Computed values

r2SCAN+D3(BJ)-ATM predicts that a (010) slab of ordered Ge0.5Si0.5O2 (P2_1/c, no. 14) (10.9 Å thin film) has a surface energy of 1.41 J/m^2. PBE predicts that Nb replacing Hf in scheelite HfGeO4 (substituted fraction x = 1/4) has a total spin moment ms of the cell of 0.999 Bohr magnetons.